Calculated properties

[HSE06 on r2SCAN geometries] amorphous Ga-Zn oxide (Ga:Zn = 5:1), O atom (bonded to 3 Ga; 3.38 Å from the defect) at interstitial H (charge -1; as a hydroxyl; nearest metals Ga at 2.5 Å, Zn at 2.5 Å, Ga at 2.6 Å, Ga at 2.7 Å and Ga at 2.9 Å) (remark: such values missed their lab check; a learned potential made the glass; metals trap two of the electrons): ¹⁷O quadrupolar coupling constant C_Q = 6.35 MHz
[PBEsol ΔSCF on r2SCAN+rVV10 geometries] (001)-oriented anatase TiO2 after surface hydroxylation (4.7 × 10¹⁴ terminal OH groups/cm²), S atom (bonded to H and C, and to Ti of the surface) of intact adsorbed MeSH, adsorbed at an areal density of 0.78/nm² (remark: its lab check passed, but had no case like this; the real surface's full reconstruction is left out): S 2p3/2 BE (vs. E_vac of the adsorbate-free surface, one-point calibration to experiment) = 169.19 eV
[HSE] near-interfacial In_i defect in an a-HfO2/a-InGaZn4O7 stack, d = 0.4 Å from interface 1 into a-HfO2, bonding: 4 O (q = +3), 3 O (q = +1) (remark: one site in one model; one charge is only metastable; includes a wider rearrangement of the stack; the defect moves or rebonds away from this site; not converged with the cell's size; its depth differs with its charge; this method missed its lab check): thermodynamic transition level ε(+3/+2) relative to the valence band maximum of amorphous InGaZn4O7 = 3.93 eV, conduction band minimum of amorphous InGaZn4O7 minus the (+3/+2) charge transition level = -1.46 eV, thermodynamic transition level ε(+3/+2) relative to the valence band maximum of amorphous HfO2 = 3.64 eV, conduction band minimum of amorphous HfO2 minus the (+3/+2) charge transition level = 1.91 eV, thermodynamic transition level ε(+3/+1) relative to the valence band maximum of amorphous InGaZn4O7 = 3.23 eV, conduction band minimum of amorphous InGaZn4O7 minus the (+3/+1) charge transition level = -0.75 eV
[HSE06 ΔSCF on r2SCAN+rVV10 geometries] a-Si2N2O terminated by NH2 (1.7 nm⁻²), OH (3.4 nm⁻²) and NH (3.4 nm⁻²), surface N atom (bonded to 3 H and Si; donating an H bond to F, donating an H bond to N; 0.5 Å below the adsorbate-free surface's top heavy atom) beside intact adsorbed WF6, adsorbed at an areal density of 0.85/nm² (remark: its lab check passed, but had no case like this; one small patch, and a learned potential made the glass; the surface is metastable, as it has a lower form; a bond of the surface opens): N 1s BE (vs. E_vac of the adsorbate-free surface, one-point calibration to experiment) = 406.16 eV, ΔE_B(N 1s) relative to the substrate line = 3.90 eV
[r2SCAN+rVV10] shorted FeCAP made of (001)-oriented Pca21 Hf0.5Zr0.5O2 and (111)-oriented, nitrogen-terminated TiN electrodes, 8 cation planes thick, ordered alloy, rock-salt TiN strained to fit the film, abrupt single-domain model, polarization counted from cubic fluorite, with 1/2 H added for each outermost cation at its top interface, polarized toward the top interface, at the interface that the polarization points toward (remark: not checked against measurements; an electrode reconstructed; the film reconstructed here): number of contacts per unit area between film H and electrode N atoms = 2.5 per nm², minimum d(H–N) across the interface (film H, electrode N) = 1.05 Å, average contact length d_avg from hydrogen in the film to nitrogen in the electrode = 1.05 Å, number of contacts per unit area between film Hf and electrode N atoms = 3.8 per nm², minimum d(Hf–N) across the interface (film Hf, electrode N) = 2.21 Å, average contact length d_avg from hafnium in the film to nitrogen in the electrode = 2.27 Å
[r²SCAN] β-Si3N4(0001) with 6.0 NH2 and 6.0 NH per nm², after 4.0 exchanges per nm² of NH2 for Cl, one impact of a neutral 25 eV Ar atom, incident along the normal, aimed at a point 0.1 Å from the highest Si atom, on a line that passes 0.53 Å from H 0.8 Å above the top and 0.93 Å from N at the top, slab at 0 K, at the moment of the greatest force on the projectile (remark: not checked against measurements; one trajectory, not a mean): potential energy V (zero for the slab at rest with the projectile far away) = 6.33 eV
[r²SCAN] amorphous multicomponent oxide with In, Ga and Zn cations in a mole ratio of 1:1:4, O atom (bonded to 1 Ga and 2 Zn; 3.66 Å from the defect) at interstitial H (charge -1; as a hydroxyl; nearest metals Zn at 2.5 Å, Zn at 2.5 Å, In at 2.7 Å, Zn at 2.7 Å and Zn at 2.8 Å) (remark: such values missed their lab check; a learned potential made the glass; metals trap two of the electrons, and in HSE06 such forms are almost never as stable as charge +1; includes a lasting rearrangement of the glass): ¹⁷O quadrupolar coupling constant C_Q = 3.88 MHz, quadrupolar asymmetry = 0.78
[r2SCAN on HSE06 geometries] 4H-CSi, substitutional gold on the silicon site, 4H polytype, charge 0, spin 3/2, on the hexagonal site of Si, about C3v symmetry, nucleus: Si with 4 C at 1.85 to 1.89 Å, 3.11 Å from the atom with the most spin, mean of 6 alike (remark: the isotropic part lacks core polarization): ²⁹Si isotropic hyperfine coupling constant = 3.26 MHz, silicon-29 dipolar hyperfine coupling constant (A∥ − A_iso)/2 = -0.29 MHz
[HSE] wurtzite ZnO (P63mc), Pt on Zn's site, charge -1, spin 1/2, about Cs symmetry, nucleus: Pt with 3 O at 2.04 to 2.29 Å and 2 Zn at 2.67 to 2.68 Å, part of the defect and with the most spin (remark: transition-metal guests' couplings missed their lab check; much of the isotropic part may be the PAW potential's error; the orbital term is left out, and may be large): isotropic ¹⁹⁵Pt hyperfine coupling constant A_iso = 4080 MHz
[DLPNO-CCSD(T)/CBS//B3LYP-D4 plus ωB97M-V/SMD solvation] the aqueous cleavage of the Si-O bond of Si(OH)3-OH by water (helped by NH4⁺), 3 further explicit waters, etchant at 1 mol/L, associative path (remark: this method missed its lab check): Gibbs free energy barrier at 25 °C (largest rise from the reactants or any preceding minimum) = 99.3 kJ mol⁻¹, log10 of the per-bond transition state theory rate in s⁻¹ at 25 °C in 1 M etchant = -4.6
[LAK on r2SCAN geometries] amorphous multicomponent oxide with In, Ga and Zn cations in a mole ratio of 5:1:3, O atom (bonded to 2 In and 1 Zn; 3.88 Å from the defect) at interstitial H (charge -1; as a hydroxyl; nearest metals In at 2.5 Å, In at 2.5 Å, Zn at 2.5 Å, In at 2.6 Å and In at 2.7 Å) (remark: such values missed their lab check; a learned potential made the glass; it may ionize in a larger cell; metals trap two of the electrons, and in HSE06 such forms are almost never as stable as charge +1; includes a lasting rearrangement of the glass): ¹⁷O quadrupolar coupling constant C_Q = 4.27 MHz
[CCSD(T)//ωB97X-D3(BJ)] gas-phase abstraction Al(CH3CH(CH3)O)(CH3)2 + Cl → Al(CH3C(CH3)O)(CH3)2 + HCl: Δ_rH(298 K) = -37.0 kJ mol⁻¹
[RPBE ΔSCF on r2SCAN+rVV10 geometries] clean (0001) surface of cobalt, C atom (in C6H14N; bonded to H, N and 2 C; one of 2 alike) of the adsorbed product of the step SiH3(NiPr2) → SiH3* + NiPr2*, adsorbed at an areal density of 1.19/nm² (remark: not checked against measurements; the product may have lower forms): core-level C 1s binding-energy shift (relative to C bonded to H, N and 2 C in gaseous SiH3(NiPr2), after adding the adsorbate-free surface's work function) = -1.30 eV
[RPBE//rev-vdW-DF2] reaction Ir(hfac)(CO)2* + O* → Ir(CO)2* + CF3C(O)2CHC(CF3)O* on Ir(100), hfac: hexafluoroacetylacetonate (remark: only an estimate, as no saddle converged): ΔE‡ from the separately adsorbed reactants = 1.62 eV
[RPBE//rev-vdW-DF2] elementary step WCl6* → WCl5* + Cl* on tetragonal WSi2(112) (Si termination) with CH3 pre-adsorbed at 4.8 per nm², surface cell area 1.24 nm² (remark: the barrier may be too high, as the path starts above the reactants' lowest state; the layer rearranges into a higher form than its reference, and a lower one may exist; any barrier to entering the layer is left out): saddle-point energy with respect to the gaseous reactant = 0.83 eV
[HSE] interstitial H near the interface of Si3N4 on the polar faces of Al0.25Ga0.75N, 2.0 Å into the amorphous Si3N4 from interface 2, the N face, (000-1), of Al0.25Ga0.75N against Si3N4, bonded to 1 N at charge +1, bonded to 1 N at charge -1 (remark: one site in one model; a metastable level; includes a wider rearrangement of the stack; the defect moves or rebonds away from this site; the H stays a proton, with its electrons on the stack's own atoms; not converged with the cell's size; this method missed its lab check; includes rebonding): ΔQ = (Σ m_i ΔR_i²)^½ between charge states 0 and -1 = 12.1 amu^½ Å